Computed values

[Ba(OH)(H$_{2}$O)$_{6}$]⁺ in aqueous solution (capped octahedral, singlet) was studied in B3LYP-D4/C-PCM with 12 explicit outer waters, where its average Ba–OH bond length equals 2.663 angstrom, its Ba–water bond distance (avg.) equals 2.845 angstrom, its total number of HBs donated to the outer solvating waters equals 12 and its H-bond count with outer waters (solute as acceptor) equals 6.